EAM (force field) gives the Pd-Au compound PdAu2 (C2/m, monoclinic) a lowest optical phonon at the zone centre (negative if imaginary) of 71.97 cm⁻¹.